AlInGaBSb2As2 (Pm); PET-MAD-S 1.6 (machine-learned potential); G_H: 36.51 GPa; VRH Young's modulus: 91.60 GPa; max. Γ phonon freq. (computed cell): 533.0 cm⁻¹; mixing enthalpy with respect to Pm AlInGaBAs4 and Pm AlInGaBSb4: 20.7 meV atom⁻¹; Poisson's ratio ν_H in the Hill approximation: 0.255; Vickers hardness predicted by an empirical model: 5.513 GPa